| crystal | case | functional | remark | result |
|---|---|---|---|---|
| shorted metal-ferroelectric-metal structure of Pca2_1 Hf₀.₅Zr₀.₅O₂(001) with Ta-terminated TaN(111) as top and bottom electrodes | 8 cation layers thick, ordered alloy, rock-salt TaN strained to match the film, abrupt interfaces, single domain, polarization referenced to cubic fluorite, 1/2 extra O per outermost cation at the top interface, polarization pointing away from that interface | r2SCAN+rVV10 | not checked against measurements; an electrode reconstructed | out-of-plane polarization in the film's middle as a share of the bulk's 117 % |
| alpha-gallium(III) nitride | Li–P complex (LiGa–PN), C3v-symmetric defect, net charge -2 | PBEsol at r2SCAN's lattice | - | mean distance from Li to 3 N neighbours (for the defect's Li) 1.989 Å |
| CO adsorbed on Ni-terminated δ-Ni2Si(100) (axes b < a < c) precovered with 5.7 CO per nm² | slab area 1.05 × 10⁻¹⁴ cm² per cell | RPBE//rev-vdW-DF2 | the same calculation in rev-vdW-DF2 missed its lab check on clean surfaces | adsorption energy (negative if bound) -1.06 eV; change in adsorption energy from the clean surface (positive if weaker) 0.45 eV |
| V_O defect in amorphous In-Ga-Sn oxide, In/Ga/Sn = 1/1/1 | site mean | DD-PBE0 + transition-state theory with r2SCAN prefactors | a learned potential made the glass; not checked against measurements; only 6 of 12 sites gave a value; in r2SCAN it would probably ionise first at most sites; a larger cell would probably lower r2SCAN's barrier at most sites | log10 of the lowest-barrier hop's rate per second (charge 0, the vacancy moves, at 100 °C) -7.2; log10 of the lowest-barrier hop's rate per second (charge 0, the vacancy moves, at 250 °C) -1.0; log10 of the lowest-barrier hop's rate per second (charge 0, the vacancy moves, at 400 °C) 2.4 |
| hydroxyl-terminated α-Al₂O₃(0001) at a bridging OH coverage of 15.3 nm⁻² | C atom (in a molecule with no bond to the surface; bonded to 2 H, N and C; one of 4 alike) of intact adsorbed SiH2(NEt2)2, adsorbed at an areal density of 0.73/nm² | r2SCAN ΔSCF on r2SCAN+rVV10 geometries | its lab check passed, but had no case like this | core-level C 1s binding energy (from the vacuum level of the adsorbate-free surface, calibrated to one measured line) 290.08 eV |
| amorphous In-Ga-O with In:Ga = 1:5 | In atom (with a share of the trapped electrons; neighbours O at 2.15, 2.17 and 2.23 Å; nearest metal In at 2.86 Å; 3.82 Å from the defect) at interstitial H (charge -1; as a hydroxyl; nearest metals Ga at 2.5 Å, Ga at 2.6 Å, Ga at 2.8 Å, Ga at 3.0 Å and Ga at 3.2 Å) | r2SCAN ΔSCF | not checked against measurements; a learned potential made the glass; metals trap two of the electrons, and in HSE06 such forms are almost never as stable as charge +1; includes a lasting rearrangement of the glass; without the cell's charged background, about 0.2 eV higher per unit of positive charge | core-level In 3d binding-energy shift (relative to its element's mean in the defect-free film) -0.56 eV |
| the gas-phase dissociative electron attachment e⁻ + IrCp(NCMe) → IrCp⁻ + MeCN | NCMe: acetonitrile | r2SCAN-D4//ωB97X-D3(BJ) | not checked against measurements | thermochemical threshold energy at 0 K 1.99 eV |
| vitreous Al₂SiO₅ | reaction Si-O + HCl → Si-Cl + H-O of one molecule with one Si-O bond, lowest obtained in a survey of bonds of the same type | r2SCAN on r2SCAN+rVV10 geometries | the same calculation in r2SCAN+rVV10 missed its lab check on reaction energies; a learned potential made the glass; the search is unsure in glasses with a metal | reaction energy (from the free gas and the empty glass, negative if favourable) 0.33 eV |